Calculated properties

Sc3Co4Si4 (scandium cobalt silicide) (Immm, orthorhombic) by PET-OMat-S (machine-learned potential) -> lowest optical phonon at the zone centre (negative if imaginary) 128.9 cm⁻¹
intermetallic U2Fe3Al (P63/mmc, hexagonal) by PBEsol (remark: doubtful) -> density 13.08 g/cm³, mean distance to the nearest neighbour 2.522 Å, lattice constant a 5.022 Å, lattice constant c 7.793 Å, mean distance from the Fe site to its 12 nearest neighbours 2.681 Å
Ag3SeH (Pm-3m) by PBEsol -> bulk modulus 100 GPa
C8H6N2O2Se4 (P-1, triclinic) by rVV10 -> hole mass (harmonic mean over directions) 0.399 m_e
Na2ScInCl6 (R3), +0.75% uniaxial strain along [1-100] by PBEsol -> lattice constant a 7.119 Å, lattice constant c 36.35 Å, density 2.627 g/cm³, mean distance to the nearest neighbour 2.597 Å, shortest distance from Na to its first shell of neighbours 2.709 Å, longest distance from Na to its first shell of neighbours 2.954 Å
Ni5AlAs (nickel aluminum arsenide) (P4/mmm, tetragonal) by r2SCAN -> volume 11.8 Å³ per atom
CoIr2Si4 (cobalt iridium silicide) (C2/m, monoclinic) by r2SCAN -> mean distance from the Si site to its 5 nearest neighbours 2.417 Å
Sc2Cr2CSi2 (C2/m), at 16 GPa by LAK -> density of states within about 0.2 eV of the Fermi level 0.291 states/eV per atom
Ti2Sr2As2OF2 (I4/mmm, tetragonal), fixed Sr2Ti2Sb2OF2 cell by r2SCAN -> density of states within about 0.2 eV of the Fermi level 0.394 states/eV per atom
Sn2GeSi (I-42d, tetragonal) by rSCAN -> computed smallest direct gap 0.301 eV
Ru2AgCu3 (Amm2), -1.5% uniaxial strain along [001] by PET-OMat-S (machine-learned potential) -> volume 13.7 Å³ per atom
AlGa4BAs6 (P3m1, trigonal), (11-20) biaxial strain, ε = +2% by PBEsol -> computed band gap 0.00 eV